- 4H-CSi (P6_3mc, hexagonal), gold at the silicon position (Au(Si)), 4H polytype, charge -2, spin 1/2, on the hexagonal site of Si, about Cs symmetry, nucleus: C with 4 Si at 1.87 to 1.90 Å, 4.79 Å from the atom with the most spin, mean of 4 alike: HSE06 A(¹³C) principal value (smallest in magnitude) 3.48 MHz, middle principal component of the carbon-13 HFC tensor (ordered by magnitude) 3.68 MHz, largest-magnitude principal component of the carbon-13 HFC tensor 7.12 MHz, part of the ¹³C hyperfine constant a_iso due to core-electron spin polarization -1.06 MHz
- a-InGaZnO (In:Ga:Zn = 3:1:2), O atom (bonded to 1 In, 1 Ga and 2 Zn; 3.06 Å from the defect) at an O vacancy holding two H (charge +2; as one H on metal and a hydroxyl; the missing O was bonded to 1 In and 2 Zn; nearest metals Zn at 1.9 Å, Zn at 2.0 Å, In at 2.1 Å, In at 3.3 Å and Ga at 3.4 Å): HSE06 on r²SCAN geometries (remark: such values missed their lab check; a learned potential made the glass; the sign means little, as η is near 1) electric quadrupole coupling constant C_Q of the O-17 nucleus -2.02 MHz
- Si3H8* → SiH3SiH2* + SiH3* step on Si-terminated NbSi2(10-12) already holding 7.8 CH3O* per nm², 1.53 nm² cell: r²SCAN+rVV10//rev-vdW-DF2 (remark: not checked against measurements; the surface itself rearranges; an adsorbed state may be short-lived; it may split as it lands; the layer rearranges into a higher form than its reference, and a lower one may exist) ΔE_rxn (species adsorbed separately) 0.88 eV
- Zr (P63/mmc), in shear on (10-10) along [-12-10], other stresses relaxed: RPBE shear stress (true) at 1.4% applied shear strain 0.51 GPa, shear stress (true) at 3.5% applied shear strain 1.33 GPa, shear stress (true) at 5.2% applied shear strain 1.92 GPa, shear stress (true) at 6.1% applied shear strain 2.15 GPa, shear stress (true) at 7% applied shear strain 2.33 GPa, shear stress (true) at 7.8% applied shear strain 2.38 GPa
- Sn_i in amorphous TiO2, charge +4, mean over cells: r2SCAN (remark: a learned potential made the glass) QTAIM charge of Sn at the transition state of migration 2.51 e, total spin magnetic moment at the top of the migration barrier 0.0 μB, d_min(Sn–X), X = any atom, migration saddle point 1.95 Å, distortion energy of the amorphous matrix at the saddle point for migration 7.69 eV
- aqueous cleavage of the Si-O bond of SiF-O at a bridgehead of the cage Si(OSiH2O)3SiH (a cluster model of SiO2) by F⁻, 3 further explicit waters, etchant at 1 mol/L, associative path: ωB97M-V/SMD//B3LYP-D4 (remark: this method missed its lab check) ΔG(separated reactants → reactant complex) at 25 °C 39.9 kJ mol⁻¹, ΔG_TS1 relative to the sum of the isolated reactants (Si–F bond making, T = 25 °C) 40.4 kJ mol⁻¹, Gibbs free energy of the intermediate (adduct) relative to the separated reactants at 25 °C 7.4 kJ mol⁻¹, Gibbs free energy change ΔG on going from the separated reactants to the second TS (Si–O scission) at 25 °C 49.0 kJ mol⁻¹, Gibbs energy ΔG of the post-reactive complex relative to the reactants at infinite separation (25 °C) -7.0 kJ mol⁻¹
- the gas-phase dissociative ionization e⁻ + Pt(CO)2(NMe3) → Pt(CO)(NMe3) + CO⁺ + 2 e⁻: PBE0-D3(BJ)//ωB97X-D3(BJ) (remark: not checked against measurements) thermochemical onset at 0 K 14.80 eV
- Li-doped ZnO in the planar-constrained layered hexagonal phase (8.33% cation substitution, compensating vacancies at 4.17% of O sites), stress-free, one quasi-random Zn44Li4O46 cell: r²SCAN+rVV10 cell volume per cation 22.23 Å3, c/a ratio 1.279
- β-PbF2(111), ligand transfer F* + AlCl(CH3)2 → Cl* + AlF(CH3)2, which hands Cl to a top Pb atom (originally bonded to 7 F), 1.35 nm² cell: r²SCAN+rVV10 (remark: may include a rearrangement of the surface) Cl-Pb separation in the product between the intended bonding partners 3.07 Å
- fluorinated α-Al2O3(1-102), with 8.2 terminal F and 8.2 bridging F per nm², etch step *AlF + *O + HF(g) + HF(g) → *AlF-F + *O-H + HF(g), where F is shared with Al (HF splitting its H-F bond over AlF and O, with a second HF as the proton's relay), at a site with one Al that starts bonded to O at 1.83, O at 1.85, O at 1.88, O at 1.94, O at 2.00 and F at 1.93 Å, 1.22 nm² cell: r²SCAN+rVV10 (remark: other bonds change too; the product isn't quite the equation's; the surface is metastable, as it has a lower form) zero-point contribution to ΔE_rxn from separated reactants to separated products 0.13 eV
- α-cristobalite SiO2(101) with 4.9 single silanols per nm², reaction O-WF5* + iPrOH → O-WF4(OiPr)* + HF (co-reactant's ligand exchange; following O-H* + WF6 → O-WF5* + HF; the grafted W is bonded to one O of the surface), 1.63 nm² cell: transition-state theory on HSE06-D3(BJ)//r²SCAN+rVV10 (remark: r2SCAN+rVV10 missed its lab check on barriers) log10 of the first-order rate constant in s⁻¹ for barrier crossing from the adsorbed state at 300 °C 2.8, log10 of the first-order rate constant in s⁻¹ for barrier crossing from the adsorbed state at 400 °C 4.2
- second intermediate in the aqueous cleavage of the Si-Sb bond of Si(OH)3-SbH2 (a cluster model of antimony-doped silicon) by HF, 3 further explicit waters, etchant at 1 mol/L, associative path; at this point: with the bond broken and a new group on the center: ωB97M-V/SMD//B3LYP-D4 IAO partial charge of the central Si 2.01 e, q_IAO(leaving Sb) -0.49 e, Wiberg bond order of the new Si–F bond 0.62
- O4SiZr (I4_1/amd, tetragonal), phosphorus–aluminum defect pair (P(Si)–Al(Si)), in its lowest form at each charge: DD-r²SCAN (remark: the pair may not be bound; not checked against measurements) relaxation volume ΔV_rel of the -2 charge state, Fermi energy at the valence band edge 10.7 Å3, defect relaxation volume in charge state -2 at EF = E_CBM 2.1 Å3, strain derivative of the defect formation energy, dE_f/dε, for biaxial tension in the (001) plane, q = -2, EF at the VBM -64 meV/%, dE_f/dε for uniaxial stress ∥ [100] (ε > 0 in tension, q = -2, EF = E_VBM, min. over orientations) -41 meV/%, formation energy change per unit tensile strain under [100] uniaxial stress, highest value over orientations, q = -2, EF at the valence band maximum -20 meV/%
- HfO4Zr (Pc, monoclinic), tantalum–fluorine defect pair (Ta(Hf)–F(O)), an ordered alloy, in its lowest form at each charge: HSE06 (remark: the pair may not be bound; not checked against measurements) lowest principal value of the force dipole tensor at defect charge q = +2, Fermi level at the top of the valence band (positive when it dilates the crystal) -7.3 eV, P2 (principal elastic dipole components ordered P1 ≤ P2 ≤ P3, positive = expansive), q = +2, EF = E_VBM -2.5 eV, P_max(q = +2, EF = E_VBM), largest eigenvalue of the elastic dipole tensor (positive = expansion) 4.0 eV
- a-InGaZnO (In:Ga:Zn = 2:1:2), O atom (bonded to 1 In, 1 Ga and 1 Zn at 1.83 to 2.25 Å), defect-free, quenched sample 7: r²SCAN with semicore states (remark: such values missed their lab check; a learned potential made the glass) electric quadrupole coupling constant C_Q of the O-17 nucleus 5.80 MHz
- hydroxylated monoclinic HfO2(-111), with 2.3 terminal OH and 2.3 bridging OH per nm², adsorbed product of the step O-H* + O-ZnEt* → (O)2Zn* + C2H6 (earlier: ZnEt2 binds at O-H and loses Et as C2H6), coverage 0.76 per nm²: r²SCAN on r²SCAN+rVV10 geometries (remark: the product may have lower forms) vacuum-level shift upon adsorption (vs. the adsorbate-free surface) -0.11 eV
- β-Ga2O3 (C2/m, monoclinic), silicon–calcium defect pair (Si(Ga)–Ca(Ga)), charge +1, spin 1/2, on the Ga site with 4 O at a mean 1.84 Å and the Ga site with 6 O at a mean 2.00 Å, about C1 symmetry, nucleus: Ga with 6 O at 1.93 to 2.06 Å, 2.06 Å from the atom with the most spin: HSE06 (remark: the isotropic part lacks core polarization) smallest-magnitude principal value of the ⁶⁹Ga hyperfine tensor -45.1 MHz, middle principal value of A(⁶⁹Ga) by magnitude -46.0 MHz, principal value of A(⁶⁹Ga) with the greatest magnitude -47.4 MHz
- bare Al(111) surface, ordered monolayer of the carboxylic acid C12H24O2 (R-COOH → RCOO* + ½ H2, R = undecyl), 4.15 molecules per nm², 2 per cell: rev-vdW-DF2 (remark: this kind of calculation missed its lab check; such changes were mostly too negative; a thicker slab binds a little more weakly) ΔΦ -1.45 eV
- a-InGaZnO (In:Ga:Zn = 2:1:3), O atom (bonded to 3 In and 1 Zn; 2.68 Å from the defect) at interstitial H (charge -1; as H on metal; nearest metals In at 1.8 Å, Ga at 1.9 Å, Zn at 2.5 Å, Zn at 3.2 Å and In at 3.3 Å): LAK on r²SCAN geometries (remark: such values missed their lab check; a learned potential made the glass; usually not the lowest form at this charge; includes a lasting rearrangement of the glass; the sign means little, as η is near 1) electric quadrupole coupling constant C_Q of the O-17 nucleus -2.84 MHz
- Na single atom on free-standing 1L 1H-MoS2 with an opposite-face S divacancy at minimum separation, at 4% biaxial tensile strain, at the transition state for passing through: r²SCAN+rVV10 (remark: the spin state depends on the k-mesh; the highest hop lies on one face, not in the crossing) site-projected moment of Na (Hirshfeld scheme) 0.04 μB, N↑ − N↓ 1 μB
- rutile O2Ti (P4_2/mnm, tetragonal), vacancy–magnesium defect pair (Vac(O)–Mg(Ti)), charge -1, spin 1/2, about C1 symmetry, nucleus: Ti with 6 O at 1.97 to 2.05 Å, with the most spin: PBEsol on HSE06 geometries (remark: hardly checked against measurements for such a metal; the orbital term is left out, and may be large) A_dip(⁴⁷Ti) (A∥ = A_iso + 2A_dip) 6.51 MHz
- one Br atom on free-standing graphene with a six-atom hole (one ring): r²SCAN+rVV10 (remark: barely checked against measurements; a lower site may be missing) Eb (most stable site, vs. free atom, positive when bound) 4.05 eV, E_ads(½ Br2) at the deepest site -2.89 eV, relative stability vs an adatom on the pristine sheet at the deepest site (negative = more stable) -3.30 eV
- clean GaN(10-10) surface, etch step CCl4(g) → CCl3 (on 2 Ga) + Cl (on 1 Ga), where the CCl3 is held only through its Cl, with no bond from its C to the surface (CCl4 breaking its C-Cl bond), 0.99 nm² cell: HSE06-D3(BJ)//r²SCAN+rVV10 (remark: not checked against measurements) adsorption energy E_ads before reaction (negative = exothermic) -0.86 eV
- aqueous HF etching step breaking the Si-O bond of Si(OH)3-OSi(CH3)3 (silylated oxide or low-k film cluster model), 3 further explicit waters, etchant at 1 mol/L, associative path: PBE0-D3(BJ)/SMD//B3LYP-D4 (remark: this method missed its lab check) ΔG‡ at 25 °C (maximum rise in G from the reactants or any prior minimum) 62.9 kJ mol⁻¹, log10 of the reaction rate per bond in 1/s from the Eyring equation at 25 °C with 1 M etchant 1.8
- RuAl(110) with 1.0 F per nm² on its terrace, etch step *RuF4 + *F → RuF5(g) (the Ru is an adatom, and takes F from the terrace), 1.00 nm² cell: rev-vdW-DF2//r²SCAN+rVV10 (remark: not checked against measurements; its electronic state is in doubt; r2SCAN+rVV10's magnetism here may be an artefact) reaction energy, final state the adsorbed product in its most stable form found 1.00 eV
- near-interface Si dangling bond with three O neighbours in SiO2/Si(001) (model 4), 3.3 Å into the amorphous SiO2 from interface 1, total charge 0, reaction: Si• + HF → Si-F + H: HSE06 (remark: one path at one site in one model; the released atom ends up bonded, not free; not checked against measurements) energy at the top of the minimum-energy path relative to the unreacted neutral dangling bond and isolated HF 0.78 eV
- gaseous Cu(allyl), name: (allyl)copper: binary-encounter-Bethe (BEB) theory on G0W0 levels//ωB97X-D3(BJ) (remark: not checked against measurements) total electron impact ionisation cross-section at 8 eV 0.0411 Å², total electron impact ionisation cross-section at 10 eV 0.449 Å², total electron impact ionisation cross-section at 12 eV 1.14 Å², total electron impact ionisation cross-section at 15 eV 2.54 Å², total electron impact ionisation cross-section at 20 eV 4.97 Å², total electron impact ionisation cross-section at 30 eV 8.48 Å²
- Al3Nb (I4/mmm, tetragonal), vanadium at the aluminum position, the lowest of the inequivalent sites, rich limits set by the pure elements or spontaneous vacancies, ignoring other compounds: RPBE on r²SCAN geometries (remark: not checked against measurements) V impurity formation energy in the Nb-rich limit, referenced to bulk V 0.69 eV, V impurity formation energy in the Al-rich limit, referenced to bulk V 1.25 eV
- perovskite-type CaTiO3 with 2 Nd and 1 vacancy, both on the Ca sublattice, per 8 formula units, lowest arrangement found, stress-free, space group Pmm2, pseudocubic axes a ≤ b ≤ c: PBEsol (remark: not checked against measurements; the perovskite cell's tilts and polarity may come from its cation order) mean octahedron–anion–octahedron bond angle 154.7 °
- amorphous In-Ga oxide (In:Ga = 2:1), O atom (of a hydroxyl; neighbours In at 2.13 Å (which has 6 O), In at 2.16 Å (6 O); H at 0.985 Å; 0.98 Å from the defect) at interstitial H (charge +1; as a hydroxyl; nearest metals In at 2.5 Å, In at 2.6 Å, In at 2.7 Å, In at 2.7 Å and Ga at 3.2 Å): r²SCAN ΔSCF (remark: a learned potential made the glass; without the cell's charged background, about 0.2 eV higher per unit of positive charge) ΔBE(O 1s) relative to the O mean in the defect-free film 1.07 eV
- a-InGaZnO (In:Ga:Zn = 1:1:2), Zn atom (bonded to 4 O; to 5 O without the defect; 2.35 Å from the defect) at an O vacancy with one H 4.3 Å away (charge -1; as H on metal; the missing O was bonded to 2 In and 2 Zn; the metals nearest to the vacant site are In at 1.7 Å, Zn at 1.9 Å, Zn at 2.0 Å, Zn at 2.6 Å and Zn at 3.3 Å): r2SCAN (remark: not checked against measurements; a learned potential made the glass; it may ionize in a larger cell; metals trap two of the electrons, and in HSE06 such forms are almost never as stable as charge +1; includes a lasting rearrangement of the glass; without the cell's charged background, about 0.2 eV higher per unit of positive charge; with the core hole its sign may differ) Zn 1s binding energy shift in the initial-state approximation, relative to the Zn mean in the pristine film -0.11 eV, Zn 1s BE shift (initial state only, same atom, defective minus pristine) 0.14 eV
- Al3Ru2 (I4/mmm, tetragonal), iridium at the aluminum position (Ir(Al)), the lowest of the inequivalent sites, rich limits set by the pure elements or spontaneous vacancies, ignoring other compounds: PBEsol on r²SCAN geometries (remark: not checked against measurements) Ir impurity formation energy in the Ru-rich limit, referenced to bulk Ir 0.84 eV, Ir impurity formation energy in the Al-rich limit, referenced to bulk Ir 1.96 eV